InGaAsSb in P21/m, on the lattice of InGaPSb / hybrid DFT (HSE06) / theoretical band gap 0.0 eV
AlB$_4$N$_5$ in R3m, #160, +1% (0001) biaxial strain / GFN1-xTB (tight binding) / theoretical band gap 1.3 eV
Y2ScNa3O6 in C2/m, on the lattice of Y2ScCu3O6 / hybrid DFT (HSE06) / theoretical band gap 3.5 eV
LaGdY$_2$Bi$_2$ in C2/m, #12 / hybrid DFT (HSE06) / theoretical band gap 0.0 eV